Computed values

Formula & Symmetry & Case & Functional & Remark & Result \\
\hline
hydroxyl-terminated monoclinic HfO2(-111) with 2.3 terminal and 2.3 bridged OH per nm² & - & gain peak (mostly the O-H stretch of OH bonded to Hf) in the infrared difference spectrum (after less before, reacting groups only, field normal to the surface, 20 cm-1 line width) of the step (O)2HfCl2* + H2O → (O)2HfCl(OH)* + HCl (earlier: HfCl4 binds at O-H and loses Cl as HCl, then the grafted group loses Cl as HCl to another O-H), slab model with a cell area of 1.3 nm² & r2SCAN+rVV10 & such values missed their lab check in r2SCAN+rVV10; the product may have lower forms & harmonic frequency 3809 cm⁻¹ \\
β-Ga2O3 & - & complex formed by a C atom occupying an O lattice site and H at an interstitial site, charge +1, at a 3-fold site of O, C1 symmetry, local vibrational mode: the 2nd highest of 4, a bend or wag of H across its bond to O & r²SCAN & - & harmonic vibrational frequency 1363 cm⁻¹; harmonic vibrational frequency (80-site supercell, single k-point) 1362 cm⁻¹; harmonic frequency with the defect's H replaced by D 986 cm⁻¹; ¹⁸O-labelled mode wavenumber in the harmonic approximation (label replacing one ¹⁶O at 1.04 Å from the H of the defect) 1361 cm⁻¹ \\
4H-CSi & - & complex formed by a C-on-Si antisite defect and a C interstitial, 4H polytype, charge +1, Cs symmetry, local vibrational mode: the 6th highest of 7, mostly of atoms other than the defect's C and C, in a phonon gap & r²SCAN & its lab check passed, but had no case like this & harmonic vibrational frequency 712 cm⁻¹ \\
(0001)-oriented β-Si3N4 with 6.0 NH2 and 6.0 NH surface species per nm² & - & band of the symmetric N-H stretch of hydrogen-bonded NH2 bonded to two Si (one mode per cell) at the reacting site after the step N-MoF5* + NH3 → N-MoF4(NH2)* + HF (earlier: MoF6 binds at N-H and loses F as HF; one surface proton had also moved), slab model with a cell area of 1.5 nm² & rev-vdW-DF2 & such values missed their lab check in r2SCAN+rVV10; the product may have lower forms & harmonic frequency 2915 cm⁻¹ \\
otherwise Cl-covered Si(001)-2×1 & - & band of the Se-H stretch of SeH bonded to Si (one mode per cell) at the reacting site after the step H2Se(g) → SeH* + H* (at the two atoms of one dimer (bare Si and bare Si)), 2.4 nm² cell & GGA-PBEsol & the product may have lower forms & harmonic frequency 2265 cm⁻¹ \\
hydroxylated α-Al2O3(0001) (15.3 bridging OH/nm²) & - & band of the O-H stretch of hydrogen-bonded OH bonded to two Al (one mode per cell) at the reacting site before the step O-H* + MoF6 → O-MoF5* + HF, slab model with a cell area of 1.4 nm² & rev-vdW-DF2 & such values missed their lab check in r2SCAN+rVV10 & harmonic frequency 3429 cm⁻¹ \\
α-cristobalite SiO2(101) surface with 4.9 single silanol groups per nm² & - & band of the C-C stretch of CH bonded to two C and Ru (the higher in wavenumber of 2 such; 2 modes per cell) at the reacting site after the step O-H* + RuCp2 → O-Ru(C5H5)* + CpH, slab model with a cell area of 1.6 nm² & rev-vdW-DF2 & such values missed their lab check in r2SCAN+rVV10; the product may have lower forms & harmonic band position averaged over modes with intensities as weights 1341 cm⁻¹ \\
H-passivated Ge(100)-2×1 surface made up of H–Ge–Ge–H dimers & - & band of the Ge-H stretch of GeH bonded to three Ge (one mode per cell) at the reacting site before the step Ge-H* + HfCl4 → Ge-Cl* + HfHCl3, slab model with a cell area of 1.3 nm² & r2SCAN+rVV10 & - & harmonic frequency 2057 cm⁻¹; 0→1 transition wavenumber (Morse oscillator estimate) 1976 cm⁻¹; ω_harm (D in place of H) 1464 cm⁻¹ \\
zinc-blende SZn & F-43m & complex formed by a Na atom occupying a Zn lattice site and H at an interstitial site, charge 0, C3v symmetry, local vibrational mode: the 8th highest of 8, 2-fold degenerate, in a phonon gap & r²SCAN & its lab check passed, but had no case like this & harmonic vibrational frequency 226 cm⁻¹ \\
InGaZnO4 & P2/m & Al on Zn's site next to interstitial O, Ga and Zn ordered in rows, charge -1, C1 symmetry, local vibrational mode: the 3rd highest of 5 found about its light atoms, mostly of atoms other than the defect's O and Al & HSE06 at r2SCAN's lattice & its lab check passed, but had no case like this; further local modes may be missing & harmonic vibrational frequency (84-site supercell, single k-point) 803 cm⁻¹ \\
Si0.5Ge0.5(001)(2×1) with chemisorbed H on all spectator sites & - & band of the rock of SiH3 bonded to Si (mixed with the motion of the slab's own bonds; 4 modes per cell) at the reacting site after the step Si2H6(g) → SiH3* + SiH3* (at the two atoms of one dimer (bare Si and bare Si)), slab model with a cell area of 2.5 nm² & rev-vdW-DF2 & the product may have lower forms & harmonic band position averaged over modes with intensities as weights 499 cm⁻¹ \\
AlN & - & complex formed by a B atom occupying an Al lattice site and H at an interstitial site, charge -1, Cs symmetry, local vibrational mode: the highest of 5, mainly a stretch of B-H & PBEsol at r2SCAN's lattice & - & harmonic vibrational frequency 2313 cm⁻¹ \\
wurtzite GaN & P63mc & B on Ga's site next to Zn on Ga's site, charge -1, C1 symmetry, local vibrational mode: the 3rd highest of 8 & PBEsol at r2SCAN's lattice & may lie within the host's longitudinal optical band & harmonic vibrational frequency 734 cm⁻¹ \\
gaseous TaClBr2 & - & name: dibromochlorotantalum & ωB97X-D3(BJ) & a ground state's spin is unsure & harmonic vibrational frequency of mode 1 of 6 (ascending order) 38 cm⁻¹; harmonic vibrational frequency of mode 2 of 6 (ascending order) 57 cm⁻¹; harmonic vibrational frequency of mode 3 of 6 (ascending order) 65 cm⁻¹; harmonic vibrational frequency of mode 4 of 6 (ascending order) 264 cm⁻¹; harmonic vibrational frequency of mode 5 of 6 (ascending order) 265 cm⁻¹; harmonic vibrational frequency of mode 6 of 6 (ascending order) 416 cm⁻¹ \\
gaseous ZrHCl2⁺ & - & singlet, cation of: dichlorohydridozirconium & ωB97X-D3(BJ) & - & harmonic vibrational frequency of mode 1 of 6 (ascending order) 111 cm⁻¹; harmonic vibrational frequency of mode 2 of 6 (ascending order) 337 cm⁻¹; harmonic vibrational frequency of mode 3 of 6 (ascending order) 455 cm⁻¹; harmonic vibrational frequency of mode 4 of 6 (ascending order) 484 cm⁻¹; harmonic vibrational frequency of mode 5 of 6 (ascending order) 553 cm⁻¹; harmonic vibrational frequency of mode 6 of 6 (ascending order) 1864 cm⁻¹ \\
wurtzite ZnO & P63mc & Al on Zn's site next to N on O's site, charge 0, Cs symmetry, local vibrational mode: the 6th highest of 9, mainly a stretch of Zn-N & r²SCAN & its lab check passed, but had no case like this; may lie within the host's longitudinal optical band & harmonic vibrational frequency 602 cm⁻¹ \\